Simulation summary

* Fm-3m MgO(100) on P4/nmm PbBrF(001): r2SCAN+rVV10 with HSE06 band edges valence offset (film less substrate) 1.29 eV, conduction offset (film less substrate) 4.72 eV
* Fm-3m PbSe(110) on F-43m GaP(110): r2SCAN+rVV10 work of separation 0.474 J/m², shortest distance across 2.47 Å, interface dipole -0.783 eV
* Zr2N2S(0001) (P6_3/mmc)/KTbS2(0001) (R-3m): r2SCAN+rVV10 work of separation 0.273 J/m², shortest distance across 2.88 Å, interface dipole 2.21 eV
* I4/mmm Cs2HgO2(001) on I-42d CuGaS2(110), fit 2: r2SCAN+rVV10 with HSE06 band edges valence offset (film less substrate) 1.45 eV, conduction offset (film less substrate) 2.67 eV